First-principles data

Crystal; Symmetry; Functional; Vibrational Helmholtz free energy at 50 K [meV atom⁻¹]; Vibrational Helmholtz free energy at 100 K [meV atom⁻¹]; Vibrational Helmholtz free energy at 200 K [meV atom⁻¹]; Vibrational Helmholtz free energy at 298 K [meV atom⁻¹]; Vibrational Helmholtz free energy at 600 K [meV atom⁻¹]; Vibrational Helmholtz free energy at 1000 K [meV atom⁻¹]
r-boron monosulfide; R3̄m; r2SCAN+rVV10; 93; 93; 89; 79; 19; -112
Ca₃Al₂As₄; Pnnm; DFT (r2SCAN); 34; 31; 14; -14; -140; -368